* B2 RuAl (space group Pm-3m), As substituting for Ru, 12.5% As: BEEF-vdW (remark: doubtful) N(E) within ~0.4 eV of E<sub>F</sub> 0.575 states/eV per atom
* BaIrGa<sub>2</sub> (space group P6<sub>3</sub>/mmc): optB86b-vdW N(E) within ~0.4 eV of E<sub>F</sub> 0.699 states/eV per atom
* Sr<sub>2</sub>PdZn<sub>5</sub> (space group P2<sub>1</sub>/m): HSE03 N(E) within ~0.4 eV of E<sub>F</sub> 0.425 states/eV per atom
* Y<sub>3</sub>Pt<sub>2</sub>Ni (space group P2<sub>1</sub>/m): GGA-PBEsol N(E) within ~0.4 eV of E<sub>F</sub> 0.643 states/eV per atom, Hill shear modulus 31.41 GPa, E<sub>VRH</sub> 85.40 GPa, VRH Poisson's ratio 0.360, longitudinal wave velocity of the polycrystalline aggregate 3.885 km/s, speed of sound (shear waves, polycrystal) 1.819 km/s
* YCuAl (space group P-62m), neutral missing copper atom (next to 3 Al and 6 Y), 27-site supercell: r2SCAN+rVV10 N(E) within ~0.4 eV of E<sub>F</sub> 0.546 states/eV per atom
* Hf<sub>2</sub>Zr<sub>5</sub>C<sub>3</sub>N<sub>4</sub> (space group Cm): HSE N(E) within ~0.4 eV of E<sub>F</sub> 0.184 states/eV per atom
* Co<sub>5</sub>Ni<sub>3</sub>Ag<sub>2</sub> (space group P3m1), rhodium at the cobalt position (site 5 of 5), 6.67% Rh substitution: GGA-PBEsol N(E) within ~0.4 eV of E<sub>F</sub> 1.053 states/eV per atom, spin polarization around the Fermi energy -59.42 %, net spin magnetisation per cell 29.57 Bohr magnetons, maximum site-projected spin moment 1.742 Bohr magnetons
* Mg<sub>4</sub>Au<sub>2</sub>Ag<sub>3</sub> (space group P-3m1), neutral magnesium antisite on the silver site (8-fold site), 36-site supercell: r2SCAN+D3(BJ)-ATM+SOC N(E) within ~0.4 eV of E<sub>F</sub> 0.260 states/eV per atom